DFT results

crystal & space group & theory & formation energy [eV per atom] & observed \\
\hline
Tb2FeSi2 & C2/m & r2SCAN meta-GGA & -0.7 & - \\
Sr3RhAu2 & Pnma & r2SCAN meta-GGA & -0.6 & - \\
NaAg(BF4)2 & R-3 & r2SCAN meta-GGA & -2.8 & - \\
Rb2SiO3 & P21/c & r2SCAN meta-GGA & -2.5 & Rb2SiO3 (phase not stated): formation enthalpy -366.38 kcal/mol (298 K) \\
MgSe & P42/mnm & r2SCAN+rVV10 & -1.4 & MgSe (NaCl type (B1), Fm-3m): formation enthalpy -272 kJ/mol (298 K) \\
Ti5V7 & P-3m1 & r2SCAN meta-GGA & 0.1 & - \\
KBaCuBr4 & P21/m & r2SCAN+rVV10 & -1.7 & - \\
CaAl4Si2O10(OH)2 & Cc & r2SCAN meta-GGA & -3.0 & formation enthalpy -6217 kJ/mol (margarite, 298 K) \\
CsAcMgTe3 & P21/m & r2SCAN+rVV10 & -1.5 & - \\
CrFe14Ir & Cmmm & r2SCAN meta-GGA & 0.0 & - \\
YCo2Al9 & P6/mmm & r2SCAN meta-GGA & -0.3 & - \\
RbBeBr3 & C2/m & r2SCAN+rVV10 & -1.5 & - \\
MnV(PO4)2(OH)2 & P-1 & r2SCAN+U & -2.1 & - \\
NaGeAsO5 & C2/c & r2SCAN meta-GGA & -1.7 & - \\
CoZnSn & Pnma & r2SCAN meta-GGA & 0.0 & - \\
Ba4Se2BrCl & P2/m & r2SCAN+rVV10 & -2.2 & - \\